DFT results

Formula & Space group & Functional & Result \\
\hline
SrCd2Cl6 & Pbcn & r2SCAN+rVV10 & ΔE$_{f}$ -1.91 eV atom⁻¹ \\
CsSrP & Pnma, No. 62 & HSE06 hybrid DFT & theoretical band gap 2.32 eV \\